First-principles data

crystal; space group; functional; result
CsLiMgO₂; C2/m; PBEsol; frequency of the lowest Γ-point optical mode (negative values denote imaginary frequencies) 34.65 cm^-1
LuGa₂AlO₆; R3̄; r2SCAN; atomic volume 10.7 Å3/atom
CoCu8; I4/mmm; HISS; atomic volume 12.1 Å3/atom
AgCuSn; Cc; PBEsol; ⟨d⟩ from the Sn site to its 12 NNs 2.911 Å